Simulation summary

monoclinic Ge$_2$BiSbTe$_5$ (Cm, monoclinic) by DFT-PBEsol (remark: doubtful: the cell and its end members may not have kept one structure) → Ge$_2$Bi$_2$Te$_5$–Ge$_2$Sb$_2$Te$_5$ mixing energy (Cm endmembers as reference) 2.149 meV per atom